Crystal, Symmetry, Method, Bulk modulus B_0 [GPa]
Sr2PtZn3, No. 166, DFT (PBEsol), 63